DFT results

- amorphous phase of InGaZnO$_4$ (270 K/ps quench), O atom (bonded to 2 In and 2 Zn; 3.61 Å from the defect) at an O vacancy holding one H (charge +1; as H on metal; the missing O was bonded to 1 In and 2 Zn; nearest metals Zn at 1.8 Å, In at 2.2 Å, Zn at 2.3 Å, In at 2.8 Å and Ga at 3.1 Å): HSE06 on r²SCAN geometries (remark: such values missed their lab check; a learned potential made the glass; includes a lasting rearrangement of the glass; the sign means little, as η is near 1) quadrupole coupling C_Q of ¹⁷O 4.28 MHz